Q: What does GGA-PBEsol give for MgScPt in No. 63 (biaxial ε_∥ = -1.5%, (001) plane) (remark: without LO-TO splitting)?
A: The highest Γ-point phonon frequency is 376 cm⁻¹.

Q: What does GGA-PBEsol give for MgZrNi₂ in No. 225 (remark: without LO-TO splitting)?
A: The highest Γ-point phonon frequency is 301 cm⁻¹.

Q: What does vdW-DF give for MgGeBi₂ in No. 122 (remark: without LO-TO splitting)?
A: The highest Γ-point phonon frequency is 226 cm⁻¹.

Q: What does GGA-PBEsol give for LaMgZn2 in Amm2 (remark: without LO-TO splitting)?
A: The highest Γ-point phonon frequency is 200 cm⁻¹.

Task: estimate the HSE result for Mo₂RhCo in No. 47 (+3.6% axial strain in the [001] direction) (remark: without LO-TO splitting).
Answer: highest Γ-point phonon frequency 234 cm⁻¹

Task: estimate the r²SCAN result for Ca2MgPAs in Cmc21 (+2.4% biaxial strain in the (010) plane, other dimensions held) (remark: without LO-TO splitting).
Answer: highest Γ-point phonon frequency 327 cm⁻¹

Task: estimate the MACE-MPA-0 (machine-learned potential) result for CoZnSb in No. 216 (remark: without LO-TO splitting).
Answer: highest Γ-point phonon frequency 178 cm⁻¹

Q: What does vdW-DF2 give for titanium nitride iodide in No. 129 (remark: without LO-TO splitting)?
A: The highest Γ-point phonon frequency is 605 cm⁻¹.

Q: What does SOGGA give for ordered Hg₀.₅Zn₀.₅S₀.₂₅Te₀.₇₅ in No. 6 (at p = 2 GPa) (remark: without LO-TO splitting)?
A: The highest Γ-point phonon frequency is 264 cm⁻¹.

Task: estimate the r²SCAN result for Pt₅Au in No. 123 (biaxial ε_∥ = -2.4%, (001) plane) (remark: without LO-TO splitting).
Answer: highest Γ-point phonon frequency 178 cm⁻¹

Q: What does optPBE-vdW give for ordered LaInTe₀.₅Se₁.₅ in No. 6 (remark: without LO-TO splitting)?
A: The highest Γ-point phonon frequency is 171 cm⁻¹.

Q: What does HSE give for CuSi₂ in No. 225 (remark: without LO-TO splitting)?
A: The highest Γ-point phonon frequency is 231 cm⁻¹.